Task: estimate the vdW-DF-cx result for the (110) face of CoCuAl2 in P4/mmm, No. 123 (thickness t = 6.1 Å) (remark: doubtful).
Answer: largest on-site spin moment 0.178 Bohr magnetons